Simulation summary

Compound & Case & Method & Remark & Result \\
\hline
180° (010) wall between ferroelectric domains of Pca21 orthorhombic ZrO$_{2}$ & with the tetragonal pattern reversed and the polar layers shifted by half a cell, at -1% biaxial strain across the polar axis & r2SCAN+rVV10 & not checked against measurements; the cell's two walls differ & E$_{DW}$ 283.8 mJ/m²; barrier for the whole wall to move one step, with oxygen staying in its cation tetrahedron 352.6 mJ/m²; critical electric field for barrier-free sideways motion of the whole domain boundary at 0 K, with no O leaving its cation tetrahedron 16 MV/cm \\
the 180° domain wall on (010) in polar orthorhombic (Pca21) HfO2 & with the tetragonal pattern reversed and the polar layers shifted by half a cell, strained across the polar axis by 0% along a and -1.5% along b & r2SCAN & not checked against measurements & E$_{DW}$ 432.1 mJ/m²; polarization jump across the domain wall, O kept within its cation tetrahedron 109.1 μC/cm2 \\